{"compound": "NiRhSn", "space_group": "P4/nmm, #129", "method": "r2SCAN", "real part of the dielectric function at 633 nm": -0.70, "imaginary permittivity ε″ at 633 nm": 21}
{"compound": "CaWB3", "space_group": "P2_1/m, #11", "method": "r2SCAN", "real part of the dielectric function at 633 nm": 2.7, "imaginary permittivity ε″ at 633 nm": 19}
{"compound": "ZrCuAl2", "space_group": "R-3m, #166", "method": "r2SCAN", "real part of the dielectric function at 633 nm": 2.3, "imaginary permittivity ε″ at 633 nm": 24}
{"compound": "HfZr2NiRh2Al3", "space_group": "Amm2", "method": "r2SCAN", "real part of the dielectric function at 633 nm": 6.3, "imaginary permittivity ε″ at 633 nm": 26}
{"compound": "VWRhIr", "space_group": "I-4m2, #119", "method": "r2SCAN", "real part of the dielectric function at 633 nm": 10, "imaginary permittivity ε″ at 633 nm": 41}
{"compound": "TiPd2CuAu", "space_group": "P2_1/m, #11", "method": "r2SCAN", "real part of the dielectric function at 633 nm": 4.5, "imaginary permittivity ε″ at 633 nm": 29}
{"compound": "TmPt2Sn", "space_group": "P63/mmc", "method": "r2SCAN", "real part of the dielectric function at 633 nm": -4.3, "imaginary permittivity ε″ at 633 nm": 13}
{"compound": "ScPdPtSn", "space_group": "F-43m, #216", "method": "r2SCAN", "real part of the dielectric function at 633 nm": -7.1, "imaginary permittivity ε″ at 633 nm": 12}
{"compound": "Zr5Ir2", "space_group": "C2/c, #15", "method": "r2SCAN", "real part of the dielectric function at 633 nm": -0.83, "imaginary permittivity ε″ at 633 nm": 22}
{"compound": "Hf2FeCo", "space_group": "P4/mmm", "method": "r2SCAN", "real part of the dielectric function at 633 nm": 10, "imaginary permittivity ε″ at 633 nm": 16}
{"compound": "MgPd5Au2", "space_group": "Pbam", "method": "r2SCAN", "real part of the dielectric function at 633 nm": -8.1, "imaginary permittivity ε″ at 633 nm": 18}
{"compound": "SrPtZn2Sn", "space_group": "Imm2, #44", "method": "r2SCAN", "real part of the dielectric function at 633 nm": -14, "imaginary permittivity ε″ at 633 nm": 20}
{"compound": "YHf4S8", "space_group": "R-3m, #166", "method": "r2SCAN", "real part of the dielectric function at 633 nm": 5.1, "imaginary permittivity ε″ at 633 nm": 1.2}
{"compound": "Sr2Zn4In3Al", "space_group": "P-4m2, #115", "method": "r2SCAN", "real part of the dielectric function at 633 nm": -3.5, "imaginary permittivity ε″ at 633 nm": 23}
{"compound": "YSc4Ru5", "space_group": "P4/mmm, #123", "method": "r2SCAN", "real part of the dielectric function at 633 nm": 3.7, "imaginary permittivity ε″ at 633 nm": 8.9}
{"compound": "Pt8Cu2Ga", "space_group": "C2/m", "method": "r2SCAN", "real part of the dielectric function at 633 nm": -15, "imaginary permittivity ε″ at 633 nm": 30}